| Crystal | Symmetry | Case | Method | Result |
|---|---|---|---|---|
| orthorhombic Pb2SnS3 (lead tin sulfide) | #71 | (010) biaxial strain, ε = +1% | hybrid DFT (HSE06) | longest Pb–X distance (X = first-shell neighbor) 3.030 Å; lattice strain Δd/d_0 of the (010) planes -0.251 % |
| orthorhombic Pb4GeSn3 | #35 | - | DFT (r2SCAN) | longest Pb–X distance (X = first-shell neighbor) 2.973 Å |
| monoclinic PbSn2ZnS4 (lead tin zinc sulfide) | #8 | (100) biaxial strain, ε = -1.5% | DFT (r2SCAN) | longest Pb–X distance (X = first-shell neighbor) 3.304 Å; lattice strain Δd/d_0 of the (100) planes 1.696 % |